Calculated properties

DFT (r2SCAN) run on intermetallic Pt2FeAl (I4/mmm) finished: magnetic moment per atom = 0.85 μB per atom
DFT (r2SCAN) run on intermetallic Y2AuIn3 (Pmm2) finished: magnetic moment per atom = 0.06 μB per atom
DFT (r2SCAN) run on cubic Laves phase UAl2 finished: magnetic moment per atom = 0.00 μB per atom
r2SCAN+U run on MnPaTiO6 (C2/c) finished: magnetic moment per atom = 0.44 μB per atom
DFT (r2SCAN) run on intermetallic CoNi (Pmmn) finished: magnetic moment per atom = 1.29 μB per atom [experiment: Co0.5Ni0.5 (alloy, fcc, Fm-3m): saturation moment per atom = 1.173 μB (298 K)]
r2SCAN+U run on iron scandium titanium oxide FeSc2TiO6 (P1) finished: magnetic moment per atom = 0.00 μB per atom
DFT (r2SCAN) run on Cu3CdTi4O12 (Im-3) finished: magnetic moment per atom = 0.00 μB per atom
DFT (r2SCAN) run on Ce(IO3)3 (P2_1/c) finished: magnetic moment per atom = 0.08 μB per atom
DFT (r2SCAN) run on intermetallic Ba7Mg2Au2 (Cmmm) finished: magnetic moment per atom = 0.02 μB per atom
DFT (r2SCAN) run on intermetallic V6FeAl (Pm-3) finished: magnetic moment per atom = 0.08 μB per atom
DFT (r2SCAN) run on intermetallic Ni5Pd3 (P4/mmm) finished: magnetic moment per atom = 0.56 μB per atom
r2SCAN+U run on strontium lanthanum cobalt oxide Sr3LaCo2O8 (Cm) finished: magnetic moment per atom = 0.00 μB per atom [experiment: La0.5Sr1.5CoO4 (alloy, K2NiF4 type, I4/mmm): saturation moment per atom = 0.071 μB (0 K)]
DFT (r2SCAN) run on intermetallic CaLa8Y2 (C2/m) finished: magnetic moment per atom = 0.00 μB per atom
r2SCAN+U run on thallium cobalt ruthenium fluoride Tl2Co3RuF12 (C2/m) finished: magnetic moment per atom = 0.06 μB per atom
DFT (r2SCAN) run on La7Ag3 (P63mc) finished: magnetic moment per atom = 0.00 μB per atom
DFT (r2SCAN) run on platinum indium fluoride PtInF6 (P-1) finished: magnetic moment per atom = 0.00 μB per atom
DFT (r2SCAN) run on RbMg(SO4)2 (P-3) finished: magnetic moment per atom = 0.08 μB per atom
DFT (r2SCAN) run on Ti4VFe (C2/m) finished: magnetic moment per atom = 0.00 μB per atom
DFT (r2SCAN) run on YSc3Mg12 (P4/mmm) finished: magnetic moment per atom = 0.00 μB per atom
DFT (r2SCAN) run on Cd6RhO8 (Fm-3m) finished: magnetic moment per atom = 0.07 μB per atom
DFT (r2SCAN) run on Hf3Fe8Si (R3m) finished: magnetic moment per atom = 1.31 μB per atom
r2SCAN+U run on barium calcium uranium oxide Ba3CaU2O9 (P-3m1) finished: magnetic moment per atom = 0.00 μB per atom
DFT (r2SCAN) run on TiRhIrIn (F-43m) finished: magnetic moment per atom = 0.21 μB per atom
r2SCAN+U run on calcium cobalt iron fluoride CaCoFeF6 (P4_2nm) finished: magnetic moment per atom = 0.11 μB per atom
DFT (r2SCAN) run on intermetallic Ni2PtAl (I-4m2) finished: magnetic moment per atom = 0.24 μB per atom
DFT (r2SCAN) run on intermetallic PuPdPb (P6_3/mmc) finished: magnetic moment per atom = 0.00 μB per atom
DFT (r2SCAN) run on MnGaIO6 (P-31c) finished: magnetic moment per atom = 0.00 μB per atom
DFT (r2SCAN) run on potassium iron scandium sulfide KFeScS3 (P2_1/m) finished: magnetic moment per atom = 0.00 μB per atom
r2SCAN+U run on barium iron scandium oxide Ba3Fe2ScO8 (P2/c) finished: magnetic moment per atom = 0.64 μB per atom
r2SCAN+rVV10 run on iron niobium molybdenum selenide FeNbMo2Se8 (Pmm2) finished: magnetic moment per atom = 0.08 μB per atom
DFT (r2SCAN) run on CaMgAmNbO6 (Pc) finished: magnetic moment per atom = 0.60 μB per atom
r2SCAN+U+rVV10 run on cesium rubidium chromium chloride Cs2RbCrCl6 (Fm-3m) finished: magnetic moment per atom = 0.00 μB per atom